We ran ωB97M(2)//PBE0-D3(BJ) on the gas-phase reaction IrF5 + SiH4 → IrHF4 + SiH3F (remark: not checked against measurements; the reactants first form a complex; oxidative addition wasn't searched) and found that its one-step enthalpic barrier at 298 K, measured from the isolated reactants is -103.0 kJ mol⁻¹.

We ran ωB97M-V//PBE0-D3(BJ) on the gas-phase reaction NiI2 + SiH4 → NiHI + SiH3I (remark: not checked against measurements; the saddle lies below the separated products; oxidative addition wasn't searched) and found that its one-step enthalpic barrier at 298 K, measured from the isolated reactants is 68.8 kJ mol⁻¹, its single-step activation free energy from separated reactants at 298 K and 1 bar is 102 kJ mol⁻¹, its single-step activation free energy from separated reactants at 500 K and 1 bar is 125 kJ mol⁻¹ and its single-step activation free energy from separated reactants at 700 K and 1 bar is 147 kJ mol⁻¹.

When the gas-phase reaction MoOF4 + Si(OH)(CH3)(OSiH3)2 → Mo(OSi(CH3)(OSiH3)2)(OH)F4 (second reactant: a molecular model of a silanol beside a methyl; surface modeled: a low-k organosilicate) is calculated with PBE0-D3(BJ)//ωB97X-D3(BJ) (remark: not checked against measurements), the Δ‡H at 298 K (singlet PES, referenced to separated reactants) is 74.9 kJ mol⁻¹.

When the gas-phase reaction cyclo[CH(SiH3)CHCHCHCH] → CpH + SiH2 is calculated with ωB97M-V//PBE0-D3(BJ) (remark: this method missed its lab check on main-group barriers), the activation enthalpy of an individual reaction step at 298 K is 290.7 kJ mol⁻¹.

We ran r2SCAN-D4//ωB97X-D3(BJ) (ωB97X-V for some structures) on the gas-phase reaction MoOF4 + Si(OH)3(Si(OH)3) → MoO(Si(OH)3)F3 + SiF(OH)3 (second reactant: a molecular model of an oxygen vacancy, which is an Si-Si bond; surface modeled: silica) (remark: not checked against measurements; another of the model's groups binds in the highest saddle, which may lie too low) and found that its Δ‡H at 298 K (singlet PES, referenced to separated reactants) is 51.2 kJ mol⁻¹.

We ran ωB97M-V//ωB97X-D3(BJ) on the gas-phase protolysis Al(CH3)3 + H2O2 → Al(CH3)2(OOH) + CH4 (remark: this method missed its lab check on activation energies) and found that its Δ‡H at 298 K (singlet PES, referenced to separated reactants) is -9.9 kJ mol⁻¹.

When the gas-phase reaction NiI2 + H2 → NiHI + HI is calculated with ωB97M(2)//PBE0-D3(BJ) (remark: not checked against measurements; the saddle lies below the separated products; oxidative addition wasn't searched), the one-step enthalpic barrier at 298 K, measured from the isolated reactants is 134.8 kJ mol⁻¹.

We ran CCSD(T)//PBE0-D3(BJ) on the gas-phase reaction BiH2Ph → BiH + C6H6 (remark: not checked against measurements; the products need a change of spin) and found that its single-step barrier height in enthalpy at 298 K is 118.0 kJ mol⁻¹.